Simulation summary

With Eliashberg theory (on r²SCAN's linear response, with PBEsol's spin-orbit correction), we obtain for Li3PtGe2 [I41/amd] (spin-orbit: if heavy) an isotropic Eliashberg T$_c$ of 0.7 K, a T$_c$ (anisotropic Eliashberg, r2SCAN, any SOC correction included) of 0.7 K, a dimensionless e-ph coupling constant of 0.46, an Allen-Dynes logarithmic average frequency ω$_{ln}$ (r2SCAN, any SOC correction included) of 14.1 meV, a Sommerfeld constant from r2SCAN with any spin-orbit coupling correction included of 4.77 mJ/(mol K²) and a clean-limit London penetration depth (r2SCAN, with any spin-orbit correction) of 56 nm.
With isotropic Eliashberg theory in r²SCAN, we obtain for NdZn$_2$Al$_2$ [I4/mmm, tetragonal] an isotropic Eliashberg T$_c$ of 0.0 K.
With isotropic Eliashberg theory in r²SCAN, we obtain for Mg2NbB6 [P6/mmm] an isotropic Eliashberg T$_c$ of 2.3 K.
With isotropic Eliashberg theory in r²SCAN, we obtain for In$_3$Se$_4$ [Fd-3m, cubic] (spin-orbit: if heavy) an isotropic Eliashberg T$_c$ of 5.0 K.
With isotropic Eliashberg theory in r²SCAN, we obtain for NbB$_2$ [R-3m, rhombohedral] an isotropic Eliashberg T$_c$ of 0.0 K. When NbB2 (P6/mmm) is measured, the superconducting temperature is 0.62 K (conflicting reports).
With isotropic Eliashberg theory in r²SCAN, we obtain for Cu$_6$GeAs [Fm-3m, cubic] an isotropic Eliashberg T$_c$ of 0.3 K.
With isotropic Eliashberg theory in r²SCAN, we obtain for PdZnAs [F-43m, cubic] an isotropic Eliashberg T$_c$ of 6.3 K.
With Eliashberg theory (on r²SCAN's linear response, with PBEsol's spin-orbit correction), we obtain for Ti$_4$TaN$_5$ [I4/m, tetragonal] (spin-orbit: if heavy) an isotropic Eliashberg T$_c$ of 15.4 K, a T$_c$ (anisotropic Eliashberg, r2SCAN, any SOC correction included) of 15.3 K, a dimensionless e-ph coupling constant of 0.92, an Allen-Dynes logarithmic average frequency ω$_{ln}$ (r2SCAN, any SOC correction included) of 27.3 meV, a Sommerfeld constant from r2SCAN with any spin-orbit coupling correction included of 18.09 mJ/(mol K²) and a clean-limit London penetration depth (r2SCAN, with any spin-orbit correction) of 38 nm.
With isotropic Eliashberg theory in PBEsol, we obtain for AuSbTe [P3m1, trigonal] an isotropic Eliashberg T$_c$ of 2.0 K.
With isotropic Eliashberg theory in PBEsol, we obtain for PdPb$_2$Bi$_2$ [P4/nmm, tetragonal] an isotropic Eliashberg T$_c$ of 3.7 K.
With isotropic Eliashberg theory in PBEsol, we obtain for Nb$_4$C$_3$O$_2$ [R-3m, rhombohedral] an isotropic Eliashberg T$_c$ of 15.6 K.